Computed values

crystal & case & method & remark & result \\
\hline
W_5 cluster adsorbed on Ag(111) & lowest-energy non-flat-lying structure & r2SCAN+rVV10 & - & closest W···W contact within the cluster 2.33 Å; d$_{min}$(Ag_surf) 2.71 Å; net Bader charge of the cluster 0.98 e; net spin magnetisation of the cluster by Hirshfeld partitioning 0.5 μB; adhesion energy from a single-point free-cluster reference at the supported geometry (positive if bound) 7.34 eV \\
a 4-atom W cluster on α-cristobalite SiO2(101) with 4.9 Cl per nm² & lowest heaped or upright form & r2SCAN+rVV10 & may include a change of the surface itself & closest W···W contact within the cluster 2.26 Å; d$_{min}$(O_surf) 2.21 Å; net Bader charge of the cluster 0.86 e; net spin magnetisation of the cluster by Hirshfeld partitioning 0.1 μB; adhesion energy from a single-point free-cluster reference at the supported geometry (positive if bound) 2.40 eV \\
W_4 cluster adsorbed on Ir(111) & lowest-energy non-flat-lying structure & r2SCAN+rVV10 & - & closest W···W contact within the cluster 2.46 Å; d$_{min}$(Ir_surf) 2.47 Å; net Bader charge of the cluster 2.13 e; net spin magnetisation of the cluster by Hirshfeld partitioning 0.0 μB; adhesion energy from a single-point free-cluster reference at the supported geometry (positive if bound) 15.54 eV \\
W_n cluster (n = 6) adsorbed on a 1T-phase PtSe$_{2}$ monolayer & lowest-energy non-flat-lying structure & r2SCAN+rVV10 & - & closest W···W contact within the cluster 2.45 Å; d$_{min}$(Se_surf) 2.44 Å; net Bader charge of the cluster 1.95 e; net spin magnetisation of the cluster by Hirshfeld partitioning 0.3 μB; adhesion energy from a single-point free-cluster reference at the supported geometry (positive if bound) 8.30 eV \\
3-atom W cluster on the bare, p(2×2)-reconstructed Si(100) surface with buckled dimers & lowest-energy non-flat-lying structure & r2SCAN+rVV10 & may include a change of the surface itself; an atom lies within the surface & closest W···W contact within the cluster 2.32 Å; d$_{min}$(Si_surf) 2.49 Å; net Bader charge of the cluster 1.01 e; net spin magnetisation of the cluster by Hirshfeld partitioning 0.2 μB; adhesion energy from a single-point free-cluster reference at the supported geometry (positive if bound) 11.37 eV \\
clean TaC(100) surface with an adsorbed W_6 cluster & lowest-energy non-flat-lying structure & r2SCAN+rVV10 & - & closest W···W contact within the cluster 2.47 Å; d$_{min}$(C_surf) 2.01 Å; net Bader charge of the cluster 0.71 e; net spin magnetisation of the cluster by Hirshfeld partitioning 0.4 μB; adhesion energy from a single-point free-cluster reference at the supported geometry (positive if bound) 18.64 eV \\
clean GaN(10$\bar{1}$0) surface with an adsorbed W_4 cluster & lowest-energy non-flat-lying structure & r2SCAN+rVV10 & - & closest W···W contact within the cluster 2.21 Å; d$_{min}$(N_surf) 2.06 Å; net Bader charge of the cluster 1.04 e; net spin magnetisation of the cluster by Hirshfeld partitioning 0.0 μB; adhesion energy from a single-point free-cluster reference at the supported geometry (positive if bound) 8.20 eV \\
W_6/β-Mo$_{2}$N(001) (bare surface) & lowest-energy flat-lying configuration & DFT-PBEsol & - & closest W···W contact within the cluster 2.40 Å; d$_{min}$(N_surf) 2.01 Å; net Bader charge of the cluster 0.55 e; net spin magnetisation of the cluster by Hirshfeld partitioning 0.0 μB; adhesion energy from a single-point free-cluster reference at the supported geometry (positive if bound) 20.37 eV \\
adsorbed tungsten cluster of 3 atoms on single-layer WS$_{2}$ & lowest-energy flat-lying configuration & r2SCAN+rVV10 & the flat form isn't level & closest W···W contact within the cluster 2.20 Å; d$_{min}$(S_surf) 2.30 Å; net Bader charge of the cluster 1.27 e; net spin magnetisation of the cluster by Hirshfeld partitioning 0.1 μB; adhesion energy from a single-point free-cluster reference at the supported geometry (positive if bound) 3.35 eV \\
W_5 cluster adsorbed on Mo(110) & lowest-energy flat-lying configuration & r2SCAN+rVV10 & - & closest W···W contact within the cluster 2.49 Å; d$_{min}$(Mo_surf) 2.42 Å; net Bader charge of the cluster -0.69 e; net spin magnetisation of the cluster by Hirshfeld partitioning 0.0 μB; adhesion energy from a single-point free-cluster reference at the supported geometry (positive if bound) 21.52 eV \\
clean TiC(100) surface with an adsorbed W_3 cluster & lowest-energy flat-lying configuration & r2SCAN+rVV10 & - & closest W···W contact within the cluster 2.28 Å; d$_{min}$(C_surf) 1.98 Å; net Bader charge of the cluster 1.17 e; net spin magnetisation of the cluster by Hirshfeld partitioning 0.0 μB; adhesion energy from a single-point free-cluster reference at the supported geometry (positive if bound) 10.21 eV \\
a 3-atom W cluster on Cu(100) & lowest flat-lying form & r2SCAN+rVV10 & - & closest W···W contact within the cluster 2.34 Å; d$_{min}$(Cu_surf) 2.48 Å; net Bader charge of the cluster 0.62 e; net spin magnetisation of the cluster by Hirshfeld partitioning 0.0 μB; adhesion energy from a single-point free-cluster reference at the supported geometry (positive if bound) 8.73 eV \\
W_6 on tetragonal W$_{2}$N (β-Mo$_{2}$N type), clean (001) surface & lowest-energy flat-lying configuration & DFT-PBEsol & the surface is metastable, as it has a lower form & closest W···W contact within the cluster 2.54 Å; d$_{min}$(N_surf) 1.99 Å; net Bader charge of the cluster 0.20 e; net spin magnetisation of the cluster by Hirshfeld partitioning 0.0 μB; adhesion energy from a single-point free-cluster reference at the supported geometry (positive if bound) 28.04 eV \\
a 3-atom W cluster on TiN(111), with a full layer of O in the places of the next N, and H on one O in three & lowest flat-lying form & r2SCAN+rVV10 & an idealized termination; the flat form isn't level & closest W···W contact within the cluster 2.27 Å; d$_{min}$(O_surf) 2.02 Å; net Bader charge of the cluster 0.84 e; net spin magnetisation of the cluster by Hirshfeld partitioning 0.8 μB; adhesion energy from a single-point free-cluster reference at the supported geometry (positive if bound) 3.72 eV \\
a 2-atom W cluster on bare α-MoO3(010) & lowest flat-lying form & r2SCAN+rVV10 & - & closest W···W contact within the cluster 2.42 Å; d$_{min}$(O_surf) 1.92 Å; net Bader charge of the cluster 2.93 e; net spin magnetisation of the cluster by Hirshfeld partitioning 0.0 μB; adhesion energy from a single-point free-cluster reference at the supported geometry (positive if bound) 10.57 eV \\
clean ZrN(100) surface with an adsorbed W_2 cluster & lowest-energy flat-lying configuration & r2SCAN+rVV10 & - & closest W···W contact within the cluster 2.40 Å; d$_{min}$(N_surf) 1.98 Å; net Bader charge of the cluster -0.56 e; net spin magnetisation of the cluster by Hirshfeld partitioning 1.8 μB; adhesion energy from a single-point free-cluster reference at the supported geometry (positive if bound) 6.92 eV \\
supported W_3 cluster on surface-fluorinated α-Al$_{2}$O$_{3}$(0001) carrying 15.3 bridge-bonded F atoms/nm² & lowest-energy flat-lying configuration & r2SCAN+rVV10 & the flat form isn't level & closest W···W contact within the cluster 2.24 Å; d$_{min}$(F_surf) 2.58 Å; net Bader charge of the cluster 0.09 e; net spin magnetisation of the cluster by Hirshfeld partitioning 0.1 μB; adhesion energy from a single-point free-cluster reference at the supported geometry (positive if bound) 0.42 eV \\
6-atom W cluster on bare WC(0001), ending in W & lowest-energy non-flat-lying structure & r2SCAN+rVV10 & - & closest W···W contact within the cluster 2.49 Å; d$_{min}$(W_surf) 2.49 Å; net Bader charge of the cluster -0.60 e; net spin magnetisation of the cluster by Hirshfeld partitioning 1.1 μB; adhesion energy from a single-point free-cluster reference at the supported geometry (positive if bound) 20.78 eV \\